{"formula": "the reaction CO* → C* + O* on Ru(10-15)", "xc": "harmonic transition-state theory on r2SCAN+rVV10//rev-vdW-DF2", "remark": "the same calculation in rev-vdW-DF2 missed its lab check on barriers", "200 °C forward rate constant, log10(k/s⁻¹)": 3.0, "300 °C forward rate constant, log10(k/s⁻¹)": 4.7, "400 °C forward rate constant, log10(k/s⁻¹)": 5.9, "log₁₀(k_−1/s⁻¹), reverse step, per site with θ = 1 for each reacting adsorbate, T = 300 °C": 1.0, "log10 of the reactive sticking probability at 300 °C": 0.0}